Simulation summary

We ran PBEsol+SOC on FeSb2 in I4/mcm (same cell size and shape as FeBi2) and found that its density of electronic states g(E) within roughly 0.2 eV on either side of the Fermi level is 0.878 states/eV per atom, its highest spin moment of any atom is 2.530 Bohr magnetons and its max. abs. orbital moment on a single atom is 0.122 Bohr magnetons.